[LAK + Landauer transport] Sc at the Σ3 (111)[1-10] symmetric tilt grain boundary in bcc Mo, on Mo sites, solute coverage 2.91 atoms/nm² (remark: the same calculation in r2SCAN missed its lab check on pure metals' clean boundaries; may not be converged): change in specific resistance relative to the clean grain boundary = 0.088 fΩ m², area-normalized resistance = 0.895 fΩ m², mean electron reflection probability = 51.0 %, Landauer conductance per unit area = 0.5698 ×10¹⁵ S/m²